DFT results

We ran r2SCAN on a Ti2Bi(101) slab (#139) (top layer Ti, then Ti and Ti and, on the other side, top layer Bi, then Ti) and found that its average surface energy of the two slab faces is 1.46 J/m2 and its average isotropic surface stress (positive = tensile) is 0.9 N/m.
When a CsCl-type ScAl(100) slab (top layer Al, then Sc and, on the other side, top layer Sc, then Al) is calculated with r2SCAN, the average surface energy of the two slab faces is 1.61 J/m2 and the average isotropic surface stress (positive = tensile) is 1.4 N/m.
When a MgCdSe2(01-18) slab (#160) (top layer MgCdSe2, then MgCdSe2) is calculated with r²SCAN+rVV10, the average surface energy of the two slab faces is 0.55 J/m2 and the average isotropic surface stress (positive = tensile) is 0.2 N/m.
We ran r2SCAN on the (110) surface of Sc2TiRh5B2 (P4/mbm) (ending in B over 2 Rh (out of ScRh2) and 2 Ti and, on the other side, ending in Sc (out of ScRh2) over 2 Rh, Sc2Rh2B2, 2 Rh, B, ScRh2 and 2 Ti) and found that its average surface energy of the two slab faces is 2.55 J/m2 and its average isotropic surface stress (positive = tensile) is 2.7 N/m.
When a ZrCu2Zn(111) slab (#225) (top layer a half-occupied layer of Cu, then Zn and, on the other side, top layer a half-occupied layer of Cu, then Zr) is calculated with r2SCAN, the average surface energy of the two slab faces is 1.94 J/m2 and the average isotropic surface stress (positive = tensile) is 1.8 N/m.
We ran r2SCAN on a L10 CoPt(100) slab (#123) (top layer Co, then Pt and, on the other side, top layer Pt, then Co) and found that its average surface energy of the two slab faces is 2.12 J/m2 and its average isotropic surface stress (positive = tensile) is 0.5 N/m.
We ran r2SCAN on a NiGaCr4Se8(111) slab (#216) (top layer Ga, then 4 Se and, on the other side, top layer Cr, then Ni) and found that its average surface energy of the two slab faces is 0.65 J/m2 and its average isotropic surface stress (positive = tensile) is -0.2 N/m.
When a ScV2Al20(100) slab (#227) (top layer Sc (out of ScAl4), then 4 Al and, on the other side, top layer 2 Al, then 4 Al (out of ScAl4) and 2 Al) is calculated with r2SCAN, the average surface energy of the two slab faces is 1.19 J/m2 and the average isotropic surface stress (positive = tensile) is 2.7 N/m.
When a Cu13Ge3MoS16(110) slab (#218) (top layer Cu3GeS4, then Cu3GeS4 and Cu4MoS4 and, on the other side, top layer Cu3GeS4, then Cu4MoS4) is calculated with r2SCAN, the average surface energy of the two slab faces is 0.58 J/m2 and the average isotropic surface stress (positive = tensile) is 0.0 N/m.
We ran r2SCAN on a Cd2Ge2AsP3(001) slab (#5) (top layer a half-occupied layer of As, then Cd) and found that its average surface energy of the two slab faces is 0.72 J/m2, its E_CBM − ESS (lowest unoccupied surface state) is 0.50 eV and its average isotropic surface stress (positive = tensile) is 2.3 N/m.
We ran r2SCAN on a Mn5Si(110) slab (#65) (top layer Mn, then Mn, Mn and Si and, on the other side, top layer Mn, then Mn and Si) and found that its average surface energy of the two slab faces is 1.94 J/m2 and its average isotropic surface stress (positive = tensile) is 0.8 N/m.
When a Zr4ON(101) slab (#109) (top layer O, then Zr and, on the other side, top layer Zr, then Zr2N, Zr and N) is calculated with r2SCAN, the average surface energy of the two slab faces is 1.70 J/m2 and the average isotropic surface stress (positive = tensile) is 1.4 N/m.
When an Y2Zr3Zn2(0001) slab (#160) (top layer a half-occupied layer of Zn, then Y) is calculated with r2SCAN, the average surface energy of the two slab faces is 1.32 J/m2 and the average isotropic surface stress (positive = tensile) is 0.9 N/m.
When a 2H-silicon carbide(10-11) slab (#186) (top layer Si, then C) is calculated with r2SCAN, the average surface energy of the two slab faces is 3.77 J/m2 and the average isotropic surface stress (positive = tensile) is -0.7 N/m. When SiC (hexagonal, P63mc) is measured, the mean surface energy is 3 J/m².
We ran r2SCAN on a Ti5NbC5(001) slab (#12) (top layer Ti, then TiC and, on the other side, top layer TiC, then C) and found that its average surface energy of the two slab faces is 2.63 J/m2 and its average isotropic surface stress (positive = tensile) is 1.0 N/m.
When a EuCuOSe(001) slab (#129) (top layer Eu, then 2 O and, on the other side, top layer Se, then 2 Cu) is calculated with r2SCAN, the average surface energy of the two slab faces is 0.98 J/m2 and the average isotropic surface stress (positive = tensile) is -0.5 N/m.
We ran r2SCAN on a V3Co20B6(100) slab (#225) (top layer B, then 4 Co and, on the other side, top layer B, then 2 V and 4 Co) and found that its average surface energy of the two slab faces is 2.91 J/m2 and its average isotropic surface stress (positive = tensile) is 1.6 N/m.
When an Y3Au2(100) slab (#127) (top layer Y, then Au and, on the other side, top layer Au, then Y) is calculated with r2SCAN, the average surface energy of the two slab faces is 1.16 J/m2 and the average isotropic surface stress (positive = tensile) is 0.5 N/m.
We ran r2SCAN on an YPdPt2(001) slab (#123) (top layer YPd, then 2 Pt and, on the other side, top layer 2 Pt, then YPd) and found that its average surface energy of the two slab faces is 1.91 J/m2 and its average isotropic surface stress (positive = tensile) is 1.6 N/m.
We ran r2SCAN on the (001) surface of Ti2Co2Ir2GaAl (P-4m2) (ending in TiGa over CoIr and, on the other side, ending in CoIr over TiAl) and found that its average surface energy of the two slab faces is 2.69 J/m2 and its average isotropic surface stress (positive = tensile) is 3.8 N/m.
We ran r2SCAN on a Sc4TiN5(001) slab (#139) (top layer ScN, then TiN and, on the other side, top layer ScN, then ScN, ScN and TiN) and found that its average surface energy of the two slab faces is 1.34 J/m2 and its average isotropic surface stress (positive = tensile) is 2.9 N/m.
When a La2PS(001) slab (#123) (top layer LaS, then LaP and, on the other side, top layer LaP, then LaS) is calculated with r²SCAN+rVV10, the average surface energy of the two slab faces is 0.86 J/m2 and the average isotropic surface stress (positive = tensile) is 1.2 N/m.
We ran r2SCAN on a W2NiP3(20-1) slab (#12) (top layer P, then W and, on the other side, top layer P, then P and W2Ni) and found that its average surface energy of the two slab faces is 1.91 J/m2 and its average isotropic surface stress (positive = tensile) is 2.2 N/m.
When an Y3Ga5(010) slab (#62) (top layer YGa3, then Ga and, on the other side, top layer Ga, then Y) is calculated with r2SCAN, the average surface energy of the two slab faces is 1.29 J/m2 and the average isotropic surface stress (positive = tensile) is 1.9 N/m.